Calculations on substitutional Ti (TiGe) in diamond-cubic Ge (Fd-3m) (neutral) with GGA-PBEsol (remark: from a small supercell, whose images affect the defect strongly; the host's gap nearly or wholly closes in this functional) yield a longitudinal force constant Φ_L(Ti–Ge) for the 4 Ge atoms nearest to Ti of 7.3 eV/Å².